First-principles data

the gas-phase dissociative ionization e⁻ + Mo(O)MeCl → MoMeCl⁺ + O + 2 e⁻ was studied in PBE0-D3(BJ)//ωB97X-D3(BJ) (remark: not checked against measurements), where its thermochemical threshold energy at 0 K equals 14.45 eV.